Calculated properties

* Br6 Cs2 Na1 Sm1 in Fm-3m: r²SCAN+rVV10 ΔH_f -2.09 eV atom⁻¹